Calculated properties

A random O atom in a-InGaO (In:Ga = 1:1) (defect-free) was studied in LAK with a full core hole on r2SCAN geometries (remark: such values missed their lab check; a learned potential made the glass), where its highest of 64 site-resolved oxygen K-edge absorption centroids (taken from 528 to 548 eV, spectra broadened by 1 eV and calibrated to the experimental ZnO peak) equals 539.05 eV, its O K-edge centroid scatter (1σ, 64 sites) equals 0.27 eV, its centre of gravity of the oxygen K-edge absorption spectrum in the range 528–548 eV (broadened by 1 eV, calibrated to the experimental ZnO peak), mean for the 15 sites with 2 In and 1 Ga nearest neighbours equals 538.52 eV, its centre of gravity of the oxygen K-edge absorption spectrum in the range 528–548 eV (broadened by 1 eV, calibrated to the experimental ZnO peak), mean for the 12 sites with 2 In and 2 Ga nearest neighbours equals 538.64 eV, its O K-edge XAS centroid (528–548 eV, 1 eV broadening, calibrated to the measured ZnO peak, averaged over the 7 O sites bonded to 3 In) equals 538.16 eV and its centre of gravity of the oxygen K-edge absorption spectrum in the range 528–548 eV (broadened by 1 eV, calibrated to the experimental ZnO peak), mean for the 6 sites with 3 In and 1 Ga nearest neighbours equals 538.41 eV.